At the HSE level, an aluminum-on-nitrogen antisite (Al$_{\mathrm{N}}$) in wurtzite AlN (charge +3, spin 1/2, about C1 symmetry, nucleus: Al with 3 N at 1.79 to 1.94 Å and 1 Al at 2.31 Å, 2.31 Å from the atom with the most spin) (remark: this charge is never the stable one; the isotropic part lacks core polarization) shows a principal ²⁷Al hyperfine coupling of smallest magnitude of 87.7 MHz, a principal ²⁷Al hyperfine coupling of second-largest magnitude of 88.8 MHz and an aluminum-27 A-tensor principal value with the largest magnitude of 157 MHz.

At the r2SCAN+rVV10 level, Ti(NMe2)4 adsorbed on bare Ni(111) (coverage 1.20 per nm², intact) shows a minimum Ti-Ni distance between adsorbate Ti and surface Ni of 2.66 angstrom, a minimum N-Ni distance between adsorbate N and surface Ni of 2.04 angstrom, a largest Δr(Ti–N) upon adsorption of 0.100 angstrom and a largest Δr(C–N) upon adsorption of 0.025 angstrom.

According to ωB97M-V//ωB97X-D3(BJ), the gas-phase dissociative electron attachment e⁻ + TiCl3(NMe2) → TiCl3 + NMe2⁻ (remark: not checked against measurements) has a thermochemical onset at 0 K of 2.43 eV.

At the TASK on r2SCAN geometries level, crystalline InGaZnO$_{4}$ (R3m) at a substitutional Ce doping level of 3.1×10²¹/cm³ (Ga-site fraction 25%) (layered Ga/Zn ordering, periodically repeated neutral impurities, r2SCAN lattice of the pure host crystal, spin-orbit coupling not included) (remark: not checked against measurements; dopant states pin the Fermi level, so the carrier count is an estimate) shows a magnetic moment per dopant atom of 0.88 μB, a μ(Ce) of 0.65 μB and a magnetic moment on the nearest neighbors of Ce of -0.07 μB.